## bare alpha-Al2O3 (0001), surface Al atom (bonded to 3 O, and to I of the adsorbate; 0.6 Å above the adsorbate-free surface's top heavy atom; one of 2 alike) beside reacted SiH2I2 (split into SiH (on O), H (on Al) and 2 × I (on Al)), coverage 0.73 × 10¹⁴ cm⁻²
r2SCAN ΔSCF on r2SCAN+rVV10 geometries results
remark: its lab check passed, but had no case like this; other products may be lower
core-level Al 2p3/2 binding-energy shift (relative to the substrate's own line): -0.48 eV
initial-state part of the Al 2p3/2 shift (relative to the substrate's own line): -0.50 eV
final-state (screening) part of the Al 2p3/2 shift (relative to the substrate's own line): 0.02 eV